monoclinic Sn2Cd2SiO8 (C2/m) | MACE-MPA-0 (machine-learned potential) | volume: 13.4 Å^3/atom
Rh10HfGe5 (Pm) | MS-PBEl (remark: doubtful: it includes the strain energy of another functional's geometry) | formation energy: -0.64 eV per atom
BaZrF6 (Fm-3m), -2.25% biaxial strain in the (110) plane | GGA-PBEsol | median optical transition energy: 11.68 eV | ΔE vs. the undeformed cell: 6.357 meV per atom | direction-averaged in-plane stress σip (positive for tension): -1.721 GPa
monoclinic OsMnSi2 (P21), 12 GPa | mTASK | density of states within about 0.2 eV of the Fermi energy: 0.199 states/eV per atom | spin polarization ratio near the Fermi energy: -71.87 % | largest on-site spin moment: 3.051 Bohr magnetons
monoclinic Cu5Ni2Co (C2/m) | GGA-PBEsol | formation energy: 0.08 eV per atom
cubic Rb2SiF6 (Fm-3m) | LDA | calculated electronic band gap: 7.03 eV
CrB-type VB (Cmcm), uniaxial strain ∥ [100]: -0.75% | PBEsol+DMFT | largest screened d-shell local moment in the paramagnetic phase: 0.101 Bohr magnetons | largest instantaneous d-shell magnetic moment: 1.763 Bohr magnetons | effective mass enhancement: 1.176
orthorhombic SnHgAg2S2Te2 (Aem2) | HSE06 | photon energy at which the absorption coefficient reaches 10 μm⁻¹: 1.833 eV | reflectivity R(λ = 589 nm): 33.49 % | index of refraction at 589 nm: 3.460 | extinction coefficient at 589 nm: 0.959 | index of refraction at 193 nm: 2.120 | extinction coefficient at 193 nm: 1.986
Li2NiBr5 (Cm), -1.6% biaxial strain in the (010) plane | GGA-PBEsol | largest on-site spin moment: 0.235 Bohr magnetons | ΔE vs. the undeformed cell: 0.865 meV per atom | direction-averaged in-plane stress σip (positive for tension): -0.306 GPa
monoclinic C2I4O2Pt2 (C2/c), 1 GPa | GW (G0W0 from r2SCAN) | calculated electronic band gap: 3.06 eV
tetragonal Al4Cr3 (I4/mmm), -1.6% equibiaxial strain in (001) | PET-OMat-S (machine-learned potential) | volume: 13.4 Å^3/atom
cubic Hg3CdS4 (P-43m) | HSE06 | compression modulus: 59 GPa
orthorhombic Sn4AlIn3 (Cmmm) | r²SCAN | mass density: 6.799 g/cm^3 | avg. NN distance rNN: 3.124 Å | lattice constant a: 4.200 Å | cell parameter along the b axis: 4.798 Å | c: 20.51 Å | average of the 12 shortest interatomic distances from the Al site: 3.146 Å
rhombohedral Pd3Si4 (R-3m), +1.2% equibiaxial strain in (0001) | r²SCAN | density of states within about 0.2 eV of the Fermi energy: 0.305 states/eV per atom | ΔE vs. the undeformed cell: 3.143 meV per atom | direction-averaged in-plane stress σip (positive for tension): 2.704 GPa
tetragonal InHg2Y2 (P4/mbm), -1.5% equibiaxial strain in (100) | GGA-PBEsol | volume: 24.3 Å^3/atom
hexagonal Ga6Al2Hf (P6/mmm) | r2SCAN-L | formation energy: 0.04 eV per atom